* AuInS2 [P4_2/m]: MACE-MPA-0 (machine-learned potential) frequency of the lowest Γ-point optical mode (negative values denote imaginary frequencies) 48.03 cm⁻¹
* Mg2InN [R-3m]: SevenNet-l3i5 (machine-learned potential) frequency of the lowest Γ-point optical mode (negative values denote imaginary frequencies) 47.86 cm⁻¹
* Ag2CdSnS4 [Pm], +4.5% uniaxial strain along [100], other dimensions held: PBEsol frequency of the lowest Γ-point optical mode (negative values denote imaginary frequencies) 33.26 cm⁻¹
* BaPdSiGe2 [I4mm], +3% biaxial strain in the (100) plane, other dimensions held: PBEsol frequency of the lowest Γ-point optical mode (negative values denote imaginary frequencies) 95.81 cm⁻¹
* Zr4CN [Cmmm], -1% biaxial strain in the (010) plane: PBEsol frequency of the lowest Γ-point optical mode (negative values denote imaginary frequencies) 53.72 cm⁻¹
* MgLaScIn [F-43m]: PET-OMAD-S (machine-learned potential) frequency of the lowest Γ-point optical mode (negative values denote imaginary frequencies) 124.3 cm⁻¹
* Sn2OF2 [C2/m]: r²SCAN+rVV10 frequency of the lowest Γ-point optical mode (negative values denote imaginary frequencies) 44.26 cm⁻¹
* TlMgBiBr6 [P312]: LDA frequency of the lowest Γ-point optical mode (negative values denote imaginary frequencies) 13.87 cm⁻¹, mean high-frequency relative permittivity 4.747, directionally averaged long-wavelength refractive index 2.179
* AlGaSe5 [I-4]: PBEsol frequency of the lowest Γ-point optical mode (negative values denote imaginary frequencies) 85.32 cm⁻¹, mean high-frequency relative permittivity 10.78, directionally averaged long-wavelength refractive index 3.283, birefringence Δn (ne − no) -0.710
* GaAl3P2As2 [R3m]: SevenNet-0 (machine-learned potential) frequency of the lowest Γ-point optical mode (negative values denote imaginary frequencies) 62.28 cm⁻¹
* CdSnZn2Te4 [I-4]: PBEsol+D3(BJ) frequency of the lowest Γ-point optical mode (negative values denote imaginary frequencies) 14.75 cm⁻¹
* CdZn3O4 [R3m], -1.6% biaxial strain in the (11-20) plane: HSE06 frequency of the lowest Γ-point optical mode (negative values denote imaginary frequencies) 43.86 cm⁻¹